Formula  System  Method  Remark  Difference in gas-referenced transition-state energy between the covered and clean surfaces (covered − clean) [eV]
conversion of adsorbed CH₃CH(CH₃)OH to adsorbed CH₃C(CH₃)OH plus adsorbed hydrogen on Ru(0001) covered beforehand by 1.3 COD per nm²  1.59 nm² cell, cod: 1,5-cyclooctadiene  optB88-vdW//rev-vdW-DF2  the same calculation in rev-vdW-DF2 missed its lab check on clean surfaces' barriers; the clean surface's cell may differ in width  0.17